Calculated properties

r²SCAN predicts that W [Im-3m] (in shear on (110) along [1-10], other stresses relaxed) (remark: not checked against measurements) has an engineering shear strain at peak shear stress of 15.8 %.
GGA-PBEsol predicts that MgO [Fm-3m] (in shear on (111) along [-1-12], other stresses relaxed) (remark: not checked against measurements; in r2SCAN an instability sets in before the peak) has an engineering shear strain at peak shear stress of 28 %.